Crystal; Symmetry; System; Method; Mean distance from P to 4 Al neighbours (for the defect's P) [Å]
alpha-Al2O3; R-3c; P on O's site, charge -1, C2 symmetry; RPBE at r²SCAN's lattice; 2.119